DFT results

## PdGaO2 (space group P6_3/mmc), Si_Ga, 25% Si-doped
PBEsol results
density of electronic states g(E) within roughly 0.4 eV on either side of the Fermi level: 0.285 states/eV per atom